According to HSE, Ti substituting for Ta (site 2 of 4) in Ta7Mo (P2/m) (1 in 28) has an energy of substitution of 0.16 eV.
According to MACE-MPA-0 (machine-learned potential), a (100)-oriented orthorhombic Ir$_{5}$V surface (Cmmm, no. 65) (5.7 Å thin film) has a surface energy σ of 2.96 J/m2.
At the r²SCAN level, a neutral H vacancy (site 2 of 4) in triclinic FH$_{4}$MnO$_{5}$P (P$\bar{1}$, no. 2) (24 atoms per supercell) shows a total magnetic moment per cell of 9 μ_B and a maximum spin magnetic moment on a single atom of 4.396 μ_B.
At the optB88-vdW level, a W substitutional on Mo (next to 2 Mo and 6 Ta) in orthorhombic Mo$_{3}$Ta$_{5}$ (Pmm2, no. 25) (1 out of 12) shows a N(E) within ~0.4 eV of E$_{F}$ of 0.880 states/eV per atom.
At the r²SCAN level, a (010)-oriented η-AuSn$_{4}$ surface (Ccce, no. 68) (17.6 Å thin film) shows a mean distance to the closest neighbouring atom of 2.859 angstrom, a geometric slab thickness excluding atomic radii of 14.84 angstrom and a shortest interatomic contact of 2.810 angstrom.
According to DFT-LDA, a (0001)-oriented rhombohedral In$_{3}$Mg$_{2}$ surface (R$\bar{3}$m, no. 166) (12.2 Å thin film) has a N(E) within ~0.2 eV of E$_{F}$ of 0.547 states/eV per atom.
According to HSE, monoclinic In$_{6}$NiRh$_{5}$ (P2/m, no. 10) has a N(E) within ~0.4 eV of E$_{F}$ of 0.296 states/eV per atom.
According to GGA-PBEsol, a (11$\bar{2}$0)-oriented rhombohedral Ba$_{2}$Rh$_{2}$Zn surface (R$\bar{3}$m, no. 166) (8.9 Å thin film) has a work function of 2.72 eV.
According to WC, tetragonal Cu$_{2}$Sn (P4/nmm, no. 129) (remark: doubtful) has a N(E) within ~0.4 eV of E$_{F}$ of 0.320 states/eV per atom.
According to HSE03+SOC, the (110) surface of TaRh2Ga (P4/mmm) (6.1 Å film) has a calculated E$_{g}$ of 0.00 eV.
At the HSE level, the neutral B interstitial in tetragonal BaIn$_{3}$Zn (I4mm, no. 107) (25 atoms per supercell) shows a N(E) within ~0.4 eV of E$_{F}$ of 0.279 states/eV per atom.
At the r²SCAN level, a (100)-oriented cristobalite-type GeO$_{2}$ surface (P4$_{1}$2$_{1}$2, no. 92) (12.5 Å thin film) shows an E$_{vac}$ − E$_{CBM}$ of 4.57 eV.